DFT results

Formula & Symmetry & Case & Theory & Remark & Result \\
\hline
dinickel silicide & Pnma & tin replacing silicon ($\mathrm{Sn_{Si}}$) & r²SCAN & not checked against measurements & defect formation energy of dissolved Sn, chemical potentials fixed by bulk Sn and bulk Si 1.82 eV \\
hydrogenated amorphous silicon, with 10% H (modelled as H12Si108) & - & one Xe atom, at one cell's lowest site, centred 2.34 Å from the nearest atom of the undisturbed glass, closest contact Xe to H 2.60 Å & r2SCAN+rVV10 & not checked against measurements; a learned potential made the glass & E(host + dissolved gas) − E(host) − E(free gas) 0.41 eV; zero-point correction to the dissolution energy 0.01 eV \\
ZrSiO$_{4}$ in the amorphous state & - & one H2O molecule, energetically preferred site in one glass model, centered 1.96 Å from the nearest atom of the unperturbed network, closest approach H–O at 1.60 Å & r2SCAN+rVV10 & not checked against measurements; a learned potential made the glass; bonds of the glass change; for the intact gas, which may also react with the glass & E(host + dissolved gas) − E(host) − E(free gas) -1.40 eV; zero-point correction to the dissolution energy 0.14 eV \\
RuTi & Pm-3m & niobium replacing titanium ($\mathrm{Nb_{Ti}}$) & RPBE on r2SCAN geometries & not checked against measurements & defect formation energy of dissolved Nb, chemical potentials fixed by bulk Nb and bulk Ti 0.90 eV \\
Ga$_{2}$O$_{3}$ in the amorphous state & - & one Kr atom, energetically preferred site in one glass model, centered 2.38 Å from the nearest atom of the unperturbed network, closest approach Kr–O at 2.68 Å & rev-vdW-DF2 on r2SCAN+rVV10 geometries & not checked against measurements; a learned potential made the glass & E(host + dissolved gas) − E(host) − E(free gas) 1.41 eV \\
Mo3Al & Pm-3n & Ni on Mo's site, rich limits set by the pure elements or spontaneous vacancies, ignoring other compounds & r²SCAN & not checked against measurements & Ni impurity formation energy in the Mo-rich limit, referenced to bulk Ni 1.25 eV; Ni impurity formation energy in the Al-rich limit, referenced to bulk Ni 0.91 eV \\
V2N & P-31m & Li on V's site & optB86b-vdW on r2SCAN geometries & not checked against measurements & defect formation energy of dissolved Li, chemical potentials fixed by bulk Li and bulk V 1.26 eV \\
tungsten semicarbide & P-31m & oxygen in an interstitial position ($\mathrm{O_{i}}$), lowest-energy site, O coordinated by 4 W and 3 C, O from H$_{2}$O with H$_{2}$ as by-product & r²SCAN & not checked against measurements & dissolution energy neglecting zero-point vibrations 1.99 eV; solution energy E$_{sol}$ including zero-point energy 1.79 eV \\
nickel disilicide & Fm-3m & cadmium replacing nickel ($\mathrm{Cd_{Ni}}$), Δμ$_{i}$ ≤ 0 and vacancy E$_{f}$ ≥ 0 as the only bounds on the rich limits, no limits from other compounds & PBEsol on r2SCAN geometries & not checked against measurements & Cd impurity formation energy in the Ni-rich limit, referenced to bulk Cd 4.91 eV; Cd impurity formation energy in the Si-rich limit, referenced to bulk Cd 3.55 eV \\
Ni$_{2}$Al$_{3}$ & P-3m1 & tantalum replacing nickel ($\mathrm{Ta_{Ni}}$) & r²SCAN & not checked against measurements; may not be converged with the cell's size & defect formation energy of dissolved Ta, chemical potentials fixed by bulk Ta and bulk Ni 4.12 eV \\
Nb$_{4}$N$_{3}$ & I4/mmm & germanium replacing niobium ($\mathrm{Ge_{Nb}}$), lowest-energy inequivalent site & PBEsol on r2SCAN geometries & not checked against measurements & defect formation energy of dissolved Ge, chemical potentials fixed by bulk Ge and bulk Nb 3.12 eV \\
NiSi & Pnma & Sc on Ni's site, rich limits set by the pure elements or spontaneous vacancies, ignoring other compounds & r²SCAN & not checked against measurements & Sc impurity formation energy in the Ni-rich limit, referenced to bulk Sc 2.16 eV; Sc impurity formation energy in the Si-rich limit, referenced to bulk Sc 1.21 eV \\